DFT results

Within hybrid DFT (HSE06), scheelite-type VYO4 is found to have a theoretical widest band gap in the vicinity of the Fermi level of 4.534 eV and a theoretical HOMO-LUMO gap of 4.534 eV. In the lab, VYO4 (I41/amd) shows a band gap of 3.7 eV (phosphor host, Eu activated).
Within HSEsol, the (010) surface of MgBe2Se3 in Cc (11.5 Å film) is found to have a theoretical band-gap energy of 3.63 eV.
A film, in (100) orientation, of ZnSrAsF (about 8 Å thick, with Bi for the outermost As) was studied in AM05, where its theoretical minimum direct band gap equals 0.245 eV.
Within hybrid DFT (HSE06), the (10-10) surface of Ag3ZnAl6 in P-3m1 (10.2 Å film) (remark: doubtful: it includes the strain energy of another functional's geometry) is found to have a surface energy per unit area of 0.84 J m-2.
Within hybrid DFT (HSE06), a (001) slab of MoNb2 in No. 139 (19.4 Å film) (remark: doubtful: it includes the strain energy of another functional's geometry) is found to have a surface energy per unit area of 2.65 J m-2.
HfTi2Fe3Rh3Ga3 in Imm2 was studied in DFT (r2SCAN), where its V/N equals 13.5 A^3/atom.
Nb substituting for Mo in Mo2C in P-31m (1 in 18) was studied in rVV10, where its average DOS within approximately ±0.4 eV of the Fermi level equals 0.623 states/eV per atom.
Ti2PbBaO6 in No. 25 was studied in HISS, where its V/N equals 12.5 A^3/atom.